First-principles data

## SiH4 adsorbed on α-cristobalite SiO2(101) with 4.9 F per nm², coverage 0.61 per nm², intact
r2SCAN+rVV10 results
surface deformation energy: 0.00 eV
adsorbate strain energy (distortion/interaction analysis): 0.00 eV
adsorbate-surface interaction energy relative to the deformed fragments: -0.20 eV
non-local dispersion part of the adsorption energy: -0.12 eV
change in zero-point energy upon adsorption: 0.03 eV
largest harmonic wavenumber of the adsorbed species: 2250 cm⁻¹